Formula & Space group & Case & Functional & Remark & Result \\
\hline
monoclinic ZrO2 & P21/c & C on O's site next to interstitial F & HSE06 & C_O–F_i(-1) can rearrange into a lower defect; the host may rearrange around C_O–F_i(-1); C_O–F_i can rearrange into a lower defect & total magnetic moment in charge state -1 0 Bohr magnetons \\
Sr$_4$Se$_3$S & R-3m, No. 166 & v$_\text{Sr}$ center, growth environment most conducive to this defect, lattice site 6c (0, 0, 0.13) & r2SCAN+rVV10 with HSE06 band edges & - & energy of defect formation with the Fermi level at the gap centre 1.09 eV \\
zirconium molybdate & C2/m, No. 12 & Nb$_\text{Zr}$ center & r2SCAN+rVV10 with HSE06 band edges & - & number of singly occupied orbitals in the +1 charge state 0.00; number of singly occupied orbitals in the 0 charge state 1; number of singly occupied orbitals in the -1 charge state 2 \\
Ca$_4$AuSn$_3$(1 1 0) slab & P4/mmm, No. 123 & Ca$_4$AuSn$_3$ termination above Ca$_4$AuSn$_3$ & r²SCAN & - & change in distance of the outermost Au atoms from the slab midplane on relaxation -0.21 angstrom; change in distance of the outermost Sn atoms from the slab midplane on relaxation -0.12 angstrom; change in distance of the outermost Ca atoms from the slab midplane on relaxation 0.14 angstrom \\
anatase titanium dioxide & - & interstitial Sn diffusion, charge state +4 & HSE06 & In r2SCAN a form with the displaced host atom further from the guest, or the host further rearranged, lies up to 0.2 eV below the lowest compact form; this method missed its lab check & 3D migration barrier 1.61 eV \\
stannite CuZn2GaSe4 & I-42m & Mg on Cu's site & HSE06 & - & transition level ε(+/0) measured from the VBM 1.78 eV; donor ionization energy (+/0) 0.02 eV \\
Mg$_5$Zn(1 0 0) slab & P4/mmm, No. 123 & a half-occupied layer of Mg$_2$Zn termination above 3 Mg & r²SCAN & - & change in distance of the outermost Mg atoms from the slab midplane on relaxation -0.11 angstrom; change in distance of the outermost Zn atoms from the slab midplane on relaxation -0.37 angstrom \\
MgBe$_2$Te$_3$ & Cc, No. 9 & H$_\text{i}$ center, under the most favorable growth conditions for the defect & r2SCAN+rVV10 with HSE06 band edges & - & energy of defect formation with the Fermi level at the gap centre 1.47 eV \\
SrGaH$_5$(1 0 1) slab & Pnma, No. 62 & a half-occupied layer of H termination above 2 H, GaH, a half-occupied layer of H and Ga, from the bulk band edges & r²SCAN & - & CBM depth below vacuum 2.0 eV \\
TiW3 & Fm-3m & (111) surface, ending in Ti over W and, on the other side, ending in W over W and W & r²SCAN & - & average surface formation energy 3.34 J m-2; tensile surface stress averaged over both faces and all in-plane directions 1.8 N/m \\
Y$_3$HfN$_4$(2 0 1) slab & Cmmm, No. 65 & N termination above Y$_3$HfN$_2$ & r²SCAN & - & tensile surface stress τ averaged over in-plane directions 2.6 N/m \\
GaSe2 & P1 & I on Se's site, site 1a at 0.4 0.49 0.43 & HSE06 & - & transition level ε(+/0) measured from the VBM 0.70 eV; donor ionization energy (+/0) 0.90 eV; acceptor ionization energy (0/−) 1.22 eV; transition level ε(0/−) measured down from the CBM 0.38 eV \\
Au(SeO3)Cl & P-1 & C on O's site, site 2i at 0.09 0.0 0.68 & r2SCAN+rVV10 with HSE06 band edges & - & transition level ε(2+/+) measured from the VBM 0.62 eV; transition level ε(2+/+) measured down from the CBM 2.14 eV \\
As$_2$Te$_{0.722}$Se$_{2.278}$ & C2/m, No. 12 & substitutionally disordered alloy & r2SCAN+rVV10 & - & formation energy -0.1 eV atom⁻¹ \\
ScRuGe2 & Pbam & (100) surface, ending in 2 Sc over ScGe2 & r²SCAN & - & γ$_{surf}$ 1.4 J m-2 \\
RbTmO2 & R-3m & O vacancy & r2SCAN with HSE06 band edges & further charges may be stable & number of singly occupied orbitals in the +2 charge state 0.00; number of singly occupied orbitals in the +1 charge state 1; number of singly occupied orbitals in the 0 charge state 0.00 \\